Compound  Space group  Method  B0 [GPa]
PbFeO(BO₃)  Pnma  r2SCAN+U  72